Q: What does rev-vdW-DF2 give for ZrBr4 on clean Cu(111) (undissociated, 1.14 molecules/nm²)?
A: The min. d(Zr–Cu), adsorbate Zr to surface Cu is 2.45 angstrom.